Computed values

## Ba2CuZn [Amm2]
PBEsol results
lowest ω_opt(Γ) (< 0 if imaginary): 55.28 cm⁻¹

## CoNi2Al4 [R-3m]
MACE-MPA-0 (machine-learned potential) results
lowest ω_opt(Γ) (< 0 if imaginary): 132.2 cm⁻¹